Calculated properties

| Crystal | Case | Theory | Remark | Binding energy (positive if bound) relative to 2 separate atoms of interstitial H 4.8 Å into the GaN (Fermi level at mid-gap of GaN) [eV] |
|---|---|---|---|---|
| an N vacancy with added 2 H near the interface of SiO2 on the polar faces of GaN | 1.3 Å into the GaN from interface 1, the Ga face, (0001), of GaN against SiO2 | DFT-HSE06 | one site in one model; the defect moves or rebonds away from this site; includes a wider rearrangement of the stack; an unsure charge correction; its depth differs with its charge; not checked against measurements | 1.74 |